Calculated properties

When Nd$_4$N$_2$Te$_3$ (Pnma) is calculated with r2SCAN+rVV10, the second-order elastic constant C$_{44}$ is 20.0 GPa, the second-order elastic constant C$_{55}$ is 25.7 GPa and the second-order elastic constant C$_{66}$ is 16.4 GPa. We ran r2SCAN on Ca$_8$MgZn$_2$ (C2/m) and found that its shortest Ca–Zn distance is 3.05 Å and its shortest Ca–Mg distance is 3.53 Å. We ran r2SCAN on BiOF (R$\bar{3}$m) and found that its formation energy from the elements is -1.9 eV atom⁻¹. When K$_2$Nb$_3$Cl$_9$ (C2/m) is calculated with r2SCAN+rVV10 shifted to the HSE06 gap, the long-wavelength index of refraction is 2.41, the ε$_∞$ is 5.79, the refractive index at a wavelength of 589 nm is 1.97, the long-wavelength birefringence is 0.015, the birefringence at 589 nm is 0.156 and the lowest photon energy with direct absorption coefficient α$_{dir}$ ≥ 1 μm⁻¹ is 1.56 eV. When PtH14C10O4 (P-1) is calculated with r2SCAN+rVV10 shifted to the HSE06 gap, the n (λ = 589 nm, E at 55° to a) is 1.61, the index of refraction at 589 nm for light polarized 18° from the c-axis is 1.97 and the principal refractive index at 589 nm (29° from b) is 1.98. We ran r2SCAN+rVV10 on CsSnICl$_2$ (P2$_1$/m) and found that its shortest Sn–Cl distance is 2.49 Å, its shortest Sn–I distance is 2.97 Å and its shortest Cs–Cl distance is 3.47 Å. When CuTeSeCl (P2$_1$/c) is calculated with r2SCAN+rVV10, the V$_{zz}$(Se) is -38.9 ×10²¹ V/m², the EFG asymmetry parameter η at the Se site is 0.63, the V$_{zz}$(Cl) is -6.70 ×10²¹ V/m², the EFG asymmetry parameter η at the Cl site is 0.80, the unsigned quadrupole coupling constant (QCC) of Cl is 13.2 MHz and the highest nuclear quadrupole resonance frequency of chlorine is 7.29 MHz. We ran r2SCAN+U on NiCO$_3$ (Pna2$_1$) and found that its electron DOS effective mass is 13 m₀, its effective density of states in the conduction band at room temperature is 1.2e+21 cm^-3, its energy difference from the first conduction band to the next with the same spin is 0.00 eV, its hole effective mass is 8.8 m₀, its hole density-of-states effective mass is 9.4 m₀ and its VB effective density of states at room temperature is 7.2e+20 cm^-3. When CaYMg$_2$ (P4/mmm) is calculated with r2SCAN, the average Bader charge of Ca is 1.21 e, the average Bader charge of Y is 0.91 e and the average Bader charge of Mg is -1.06 e. When C$_8$H$_{17}$N$_3$O$_5$ (P2$_1$) is calculated with r2SCAN+rVV10, the average volume per atom is 8 Å^3/atom. We ran r2SCAN+rVV10 on Sr$_3$PBr$_3$ (I4$_1$32) and found that its linear pressure coefficient of E$_g$ is -117 meV/GPa, its calculated change in band gap per unit volumetric strain is 2.69 eV, its calculated hydrostatic deformation potential of the lowest direct gap (dE/d ln V) is 2.26 eV and its bulk modulus is 23.0 GPa. We ran r2SCAN on Y4IrAg3 (P4/mmm) and found that its shear modulus μ is 30.7 GPa, its modulus of elasticity is 82.0 GPa, its Poisson's ratio (μ) is 0.34, its density ρ is 7.95 g cm⁻³, its bulk modulus is 83.5 GPa and its universal anisotropy index A^U is 0.16.